DFT results

With HSE06 + SOC, we obtain for electrons in MgZn2S3 (Imm2, No. 44) a thermopower at 600 K for a doping level of 1e+18 cm⁻³ of -392 uV/K, a thermopower at 600 K for a doping level of 1e+19 cm⁻³ of -203 uV/K and a thermopower at 600 K for a doping level of 1e+20 cm⁻³ of -66 uV/K.